Calculated properties

formula, space group, system, theory, result, experiment
BeVLi₂H₆, #2, -, r²SCAN, mass per unit volume 1.55 g/cm3; cohesive energy 2.87 eV/atom, -
Tc₂LaLiO₆, #155, -, r²SCAN, mass per unit volume 6.24 g/cm3; E_hull (compound itself excluded from the hull) 41 meV/atom; cohesive energy 5.79 eV/atom, -
InCuRb₂Cl₆, #36, without spin polarization, r2SCAN+rVV10, mass per unit volume 3.64 g/cm3; cohesive energy 3.29 eV/atom, -
Mn₂RbAs₂H, #107, -, r²SCAN, mass per unit volume 4.53 g/cm3; E_hull (compound itself excluded from the hull) 19 meV/atom; cohesive energy 3.04 eV/atom, -
Ga₃K₂Te₄, #12, -, r2SCAN+rVV10, mass per unit volume 4.38 g/cm3; E_hull (compound itself excluded from the hull) 24 meV/atom; cohesive energy 3.05 eV/atom, -
ordered MnCr₂Te₃.₅S₀.₅, #160, -, r²SCAN, mass per unit volume 5.66 g/cm3; cohesive energy 3.37 eV/atom; N(E_F) 0.049 per eV per atom, -
PtMn₆Ge, #97, -, r²SCAN, mass per unit volume 8.59 g/cm3; E_hull (compound itself excluded from the hull) 39 meV/atom; cohesive energy 3.89 eV/atom; N(E_F) 0.65 per eV per atom, -
InMgSc, #65, -, r²SCAN, mass per unit volume 4.58 g/cm3; E_hull (compound itself excluded from the hull) 39 meV/atom; cohesive energy 3.06 eV/atom; N(E_F) 0.55 per eV per atom, -
1T-PdSe₂, #164, -, r2SCAN+rVV10, mass per unit volume 7.36 g/cm3; E_hull (compound itself excluded from the hull) -43 meV/atom; cohesive energy 3.61 eV/atom; N(E_F) 0.40 per eV per atom, "PdSe2 (distorted pyrite-type orthorhombic, Pbca): density 6.77 g/cm³"
Cu₃Cs₃Sb₂, #166, -, r2SCAN+rVV10, mass per unit volume 5.12 g/cm3; E_hull (compound itself excluded from the hull) 112 meV/atom; cohesive energy 2.82 eV/atom, -
RbVF3, R-3m, -, r2SCAN+U, mass per unit volume 4.08 g/cm3; E_hull (compound itself excluded from the hull) 48 meV/atom, -
Rh₂ErSi, #62, -, PBE, mass per unit volume 10.06 g/cm3; E_hull (compound itself excluded from the hull) 18 meV/atom; N(E_F) 0.38 per eV per atom, -
Ga₆FeMnN₈, #156, -, r²SCAN, mass per unit volume 5.77 g/cm3; E_hull (compound itself excluded from the hull) 112 meV/atom; cohesive energy 4.42 eV/atom; N(E_F) 0.13 per eV per atom, -
NiNb₄P, #124, -, PBE, mass per unit volume 8.11 g/cm3; E_hull (compound itself excluded from the hull) 55 meV/atom; cohesive energy 6.50 eV/atom; N(E_F) 0.81 per eV per atom, -
Rb3VO4, I-43m, -, r²SCAN, mass per unit volume 3.80 g/cm3; E_hull (compound itself excluded from the hull) 86 meV/atom; cohesive energy 4.55 eV/atom, -
CoCaO₂, #122, -, r2SCAN+U, mass per unit volume 4.22 g/cm3, -